{"formula": "gas-phase reaction Ru(CO)4(NCMe) → Ru(CO)3(NCMe) + CO", "case": "NCMe: acetonitrile", "xc": "PBE0-D3(BJ)", "initial-state Ru-C bond length for the ligand that is lost [angstrom]": 1.940, "total Mayer-Wiberg bond order to the leaving ligand": 0.81, "k_rel (relaxed force constant) of the bond undergoing dissociation [N/m]": 222, "total Bader charge of the departing ligand in the reactant complex [e]": -0.22, "electronic bond dissociation energy without fragment relaxation [kJ mol⁻¹]": 177}
{"formula": "monoclinic hafnia", "case": "V_{O}–Si_{Hf} center, net charge 0, at the O lattice position having 3 Hf atoms 2.04 to 2.14 Å away", "xc": "r²SCAN", "remark": "such values missed their lab check", "initial-state O 1s core-level binding energy shift relative to the pristine crystal for an atom 2.9 Å from the defect center (higher value of 2 inequivalent site types at that distance) [eV]": 0.17, "ΔEB(O 1s) w.r.t. perfect bulk (initial-state approx., 1 atom, 3.1 Å from defect center) [eV]": 0.54, "ΔEB(O 1s) w.r.t. perfect bulk (initial-state approx., 1 atom, 3.2 Å from defect center) [eV]": 0.16, "ΔEB(O 1s) w.r.t. perfect bulk (initial-state approx., 1 atom, 3.4 Å from defect center) [eV]": 0.14, "ΔEB(O 1s) w.r.t. perfect bulk (initial-state approx., 1 atom, 3.5 Å from defect center) [eV]": -0.68, "ΔEB(O 1s) w.r.t. perfect bulk (initial-state approx., 1 atom, 4.0 Å from defect center) [eV]": 0.04}
{"formula": "a-SiOC (9 at.% C, H-free, Si42C10O64 supercell)", "case": "reaction Si-O + H2O → Si-OH + H-O of one molecule with one Si-O bond, local geometry of one site selected for a low transition state: Si–O 1.67 Å, Si–O–Si 133°, 4 O nearest neighbours at the attacked Si, 2 Si at the leaving O", "xc": "r²SCAN+rVV10", "remark": "the glass is a bond-switching model; other bonds change too", "zero-point correction ΔE_ZPE for the intact molecule adjacent to the bond before reaction (vs. isolated molecule and pristine glass) [eV]": 0.12}
{"formula": "*AlClF2 → *AlClF + *F on the Al/Co-terminated CoAl(110) facet", "xc": "rev-vdW-DF2", "remark": "this method missed its lab check", "forward barrier Ea,fwd, referenced to the adsorbed reactant [eV]": 0.77, "transition-state energy referenced to the vapour-phase reactant [eV]": -1.24}